Simulation summary

AM05 predicts that monoclinic Mg2CdZnO4 in Pm (remark: doubtful) has a harmonic mean of the directional hole effective masses of 0.730 m_e.
TASK predicts that tetragonal GaAlP2 in P-4m2 has a harmonic mean of the directional hole effective masses of 0.313 m_e.
PBEsol gives Sr2ZrPbO6 in I4/m (remark: doubtful) a harmonic mean of the directional hole effective masses of 1.624 m_e.
LDA gives orthorhombic Mg2Hg3Te5 in Imm2 (shear strain of +2.25% between the [100] and [010] directions) (remark: doubtful: the gap is so narrow that the bands may be inverted) a harmonic mean of the directional hole effective masses of 0.083 m_e.
PBE gives orthorhombic BaCaTi2O6 in Amm2 (biaxial ε∥ = -1%, (001) plane) a harmonic mean of the directional hole effective masses of 1.313 m_e, a strain-induced change in total energy of 2.875 meV per atom and a ⟨σ∥⟩ (tension positive) of -3.379 GPa.
PW91 gives tetragonal lutetium orthoniobate (LuNbO4) in P-4m2 (pressure: 4 GPa) a harmonic mean of the directional hole effective masses of 1.413 m_e.
WC predicts that cubic perovskite calcium hafnium oxide (pressure: 4 GPa) (remark: doubtful) has a harmonic mean of the directional hole effective masses of 1.253 m_e.
PBE predicts that NaNbO3 in R3c (+1.5% uniaxial strain along [0001], other dimensions held) (remark: doubtful) has a harmonic mean of the directional hole effective masses of 2.722 m_e.
PBEsol gives monoclinic hafnium zirconate (HfZrO4) in Pc ([010] axis strained by +2.4%, remaining dimensions unchanged) a harmonic mean of the directional hole effective masses of 2.062 m_e, a strain-induced change in total energy of 6.946 meV per atom and a uniaxial stress (+ tensile, − compressive) of 8.305 GPa.
PBEsol predicts that SnSi4C5 in I-4m2 (+3% biaxial strain in the (100) plane, other dimensions held) (remark: doubtful) has a harmonic mean of the directional hole effective masses of 0.510 m_e.
PBE+D3(BJ) gives rhombohedral zinc silicon nitride (ZnSiN2) in R3m a harmonic mean of the directional hole effective masses of 0.572 m_e, a Hill-averaged shear modulus GH of 92.42 GPa, a Hill-averaged Young's modulus of 236.8 GPa, a C11 of 326.7 GPa and a C12 of 116.4 GPa.
PBE gives rhombohedral Sr2CaGa3Sn3H3 in R3 a harmonic mean of the directional hole effective masses of 0.054 m_e.
PBEsol gives monoclinic B12GeC2 in Cm ([001] axis strained by +2.4%, remaining dimensions unchanged) (remark: doubtful) a harmonic mean of the directional hole effective masses of 0.659 m_e.
PBE+D3(BJ) predicts that orthorhombic MgZn6O7 in Imm2 (biaxial ε∥ = +1%, (001) plane) has a harmonic mean of the directional hole effective masses of 0.566 m_e, a strain-induced change in total energy of 0.458 meV per atom and a ⟨σ∥⟩ (tension positive) of 0.610 GPa.
PBEsol predicts that LiZnNbO4 in P4122 (+0.8% uniaxial strain along [001]) has a harmonic mean of the directional hole effective masses of 2.463 m_e, a strain-induced change in total energy of 0.147 meV per atom and a uniaxial stress (+ tensile, − compressive) of 0.723 GPa.
r2SCAN predicts that Cd7ZnSe8 in P3m1 has a harmonic mean of the directional hole effective masses of 0.285 m_e.